a (110)-oriented RuRh2Pd surface [P4/mmm] (slab thickness = 7.6 Å) was studied in optB88-vdW, where its work function equals 5.05 eV.
Within r²SCAN+SOC, the Sn_S defect (site 2 of 3) in Cu2C3S3 [P-1] (1/12 substitution) (remark: doubtful: it includes the strain energy of another functional's geometry) is found to have a substitution energy of 1.46 eV.
The (11-20) surface of Hg2Zn2SeTe3 [P3m1] (4.4 Å film) was studied in HSE06, where its computed band gap equals 2.71 eV.
Within r2SCAN, a (11-20)-oriented In3Cu2Co2Sb3 surface [P3m1] (slab thickness = 4.1 Å) is found to have a work function of 4.34 eV.